First-principles data

r²SCAN gives PuB2C in R-3m a density of states at the Fermi level of 0.63 per eV per atom.
r²SCAN gives Zr3Cu5 in P4/mmm a heat of formation of -0.12 eV/atom.